Simulation summary

Crystal & Space group & Theory & Remark & Enthalpy of formation [eV/atom] \\
\hline
Co2NiRh2CuAl6 & Pmm2 & DFT-PBE & doubtful: it includes the strain energy of another functional's geometry & -0.67 \\